monoclinic CuAlTeSe [No. 9]
functional: r2SCAN
stiffness matrix element C11: 107 GPa
stiffness matrix element C12: 29.7 GPa
stiffness matrix element C13: 51.6 GPa
stiffness matrix element C22: 107 GPa
stiffness matrix element C23: 51.5 GPa
stiffness matrix element C33: 88.7 GPa

trigonal CaCO3 [No. 150], p-type conduction
functional: HSE06 + SOC
Seebeck coefficient (1e+18 cm⁻³ doping, 300 K): 761 uV/K
Seebeck coefficient (1e+19 cm⁻³ doping, 300 K): 563 uV/K
Seebeck coefficient (1e+20 cm⁻³ doping, 300 K): 365 uV/K
Seebeck coefficient (1e+21 cm⁻³ doping, 300 K): 175 uV/K